formula & system & theory & remark & effective coordination number of W & mean bond length of W [Å] & effective coordination number of O & mean bond length of O [Å] \\
\hline
tetragonal (P42/nmc) Hf0.5Zr0.5O2 with Ba on 6.25% of the cation sites and W on 6.25% of the cation sites & stress-free, one quasi-random Hf14Zr14Ba2W2O64 cell & r2SCAN+rVV10 & the tetragonal cell is distorted, and is tetragonal only on average & 4.7 & 1.862 & 3.0 & 2.116 \\